Q: What does DFT (LDA) give for CsCl-type lead sulfide (external pressure of 6 GPa)?
A: The mean Fermi velocity is 6.552 10⁵ m/s.

Q: What does r2SCAN+rVV10 give for trigonal TiMoSe2Te2 (#156) ((0001) in-plane biaxial strain of +2.4%)?
A: The energy relative to the unstrained cell is 12.95 meV/atom and the mean in-plane stress, positive in tension is 3.577 GPa.

Q: What does DFT-HSE06 give for triclinic Pd6CuAuIn2 (#2)?
A: The volume is 15.9 Å³/atom.

Task: estimate the BEEF-vdW result for TaRh (P4/mmm).
Answer: elastic constant C13 171.9 GPa, elastic constant C33 373.4 GPa, elastic constant C44 111.5 GPa, Poisson's ratio (Hill average) 0.338, longitudinal speed of sound in a polycrystal 4.850 km/s and transverse speed of sound in a polycrystal 2.398 km/s

Q: What does MS0 give for monoclinic Sn3O4 (tritin tetroxide) (#14) (remark: doubtful: it includes the strain energy of another functional's geometry)?
A: The formation energy is -1.55 eV/atom.

Task: estimate the GFN1-xTB (tight binding) result for orthorhombic Ag7Cu (#47).
Answer: volume 18.3 Å³/atom

Q: What does DFT (LDA) give for tetragonal RhNi2Sn (#123)?
A: The density of states within about 0.2 eV of the Fermi level is 1.233 states/eV per atom and the mean Fermi velocity is 1.995 10⁵ m/s.

Task: estimate the DFT-r2SCAN result for orthorhombic Ti2Cr2CN3 (#35).
Answer: volume 9.3 Å³/atom

Task: estimate the DFT-PBEsol result for tetragonal LaMnTiGe2 (#119).
Answer: formation energy -0.61 eV/atom

Task: estimate the G0W0+BSE result for rhombohedral Mg2GaVO6 (#146).
Answer: binding energy of the lowest direct exciton 0.896 eV, energy of the lowest bright exciton 3.417 eV and refractive index at 589 nm with excitons 2.136

Task: estimate the DFT (LDA) result for orthorhombic In3AlP3As (#25) (remark: doubtful: it includes the strain energy of another functional's geometry).
Answer: formation energy -0.28 eV/atom

Q: What does r2SCAN-L give for cubic NbAlF3 (#221)?
A: The formation energy is -1.56 eV/atom.

Q: What does DFT-HSE06 give for monoclinic AgCu3Se2 (#12)?
A: The density of states within about 0.4 eV of the Fermi level is 0.052 states/eV per atom.

Task: estimate the DFT-HSE06 result for hexagonal Bi2Si3O9 (#176) (-1.2% [1-100] uniaxial strain).
Answer: calculated smallest direct gap 5.012 eV

Q: What does MACE-MPA-0 (machine-learned potential) give for trigonal PdCu2Te6 (#162) ((0001) in-plane biaxial strain of +1.5%)?
A: The volume is 24.6 Å³/atom.

Q: What does SCAN+rVV10 give for tetragonal O (oxygen) (#136)?
A: The net magnetic moment is 1.00 μB/atom.

Task: estimate the DFT-HSE06 result for trigonal Cd5HgSe3Te3 (#156).
Answer: calculated band gap 0.67 eV

Q: What does DFT-PBEsol give for tetragonal Ta4NbGa3 (#139) (remark: doubtful: two programs disagree under PBEsol)?
A: The extinction coefficient at 589 nm is 3.503.

Q: What does DFT-PBEsol give for rhombohedral Pb5SnZnSe7 (#160) (+2% [0001] uniaxial strain)?
A: The energy relative to the unstrained cell is 1.475 meV/atom and the uniaxial stress, positive in tension is 0.918 GPa.

Q: What does DFT-HSE06 give for rhombohedral LaNi2TaO6 (#146)?
A: The net magnetic moment is 0.00 μB/atom.

Q: What does PET-OMat-S (machine-learned potential) give for tetragonal Mn2N (dimanganese nitride) (#136)?
A: The formation energy is -0.34 eV/atom.

Measurements on Xe (Fm-3m) find a = 6.35 Å (fcc). Measurements on Xe (solid, Fm-3m) find a density of 3.77 g/cm³ (solidified gas).
Q: What does HSE06+D3 give for cubic Xe (xenon) (#225)?
A: The lattice constant a is 6.614 Å, the density is 3.014 g/cm³, the mean distance to the nearest neighbour is 4.677 Å and the shortest distance from Xe to another atom is 4.677 Å.

Q: What does DFT-HSE06 give for rhombohedral Y2Se3 (yttrium(III) selenide) (#148)?
A: The calculated band gap is 2.70 eV.

Q: What does DFT-HSE06 give for tetragonal BeCd4Se5 (#82)?
A: The volume is 26.1 Å³/atom.

Q: What does DFT-r2SCAN give for cubic Co2Sn3Pb (#224)?
A: The formation energy is 0.16 eV/atom.

Task: estimate the DFT-r2SCAN result for high-temperature barium metasilicate.
Answer: volume 16.1 Å³/atom

Task: estimate the MACE-MPA-0 (machine-learned potential) result for Ba2PtCuSb2 (P-6m2) (+1.5% biaxial strain in the (0001) plane).
Answer: energy relative to the unstrained cell 5.403 meV/atom and mean in-plane stress, positive in tension 1.868 GPa

Q: What does OFR2 give for HfPtGe (Pnma)?
A: The calculated band gap is 0.00 eV.

Q: What does DFT-PBEsol give for tetragonal Mn7Pd9 (#139) (remark: not the ground state)?
A: The net magnetic moment is 1.93 μB/atom.

Q: What does rVV10 give for rhombohedral KBiSeTe (#160)?
A: The volume is 34.4 Å³/atom.

Q: What does DFT-HSE06 give for Cu2SrCaMg2Si2N6 (C2)?
A: The volume is 12.2 Å³/atom.

Task: estimate the HISS result for monoclinic Mo2Re2S7Te (#6).
Answer: calculated band gap 0.00 eV